First-principles data

According to RPBE, the (201) surface of MgTi3N4 (Cmmm) (remark: on (201), O next to Mg, H to Mg and N) has a DFT-RPBE H2O dissociation barrier relative to the adsorbed molecule of 0.28 eV and a H2O dissociation TS energy (RPBE) of -0.07 eV.